HSE06+SOC run on Al0.25Ga0.75N/In0.25Ga0.75N on GaN(10−10) (remark: this method failed a lab check: barrier for holes) finished: VBO (Al0.25Ga0.75N − In0.25Ga0.75N) = -0.367 eV
DFT-r2SCAN run on Mn4Fe8AlB4 (P-4m2, no. 115) finished: density ρ = 7.01 g/cm^3, decomposition energy ΔE_d (compound minus competing phases) = 41 meV per atom, cohesive energy of the solid = 4.85 eV/atom, electronic density of states at the Fermi level N(E_F) = 0.47 per eV per atom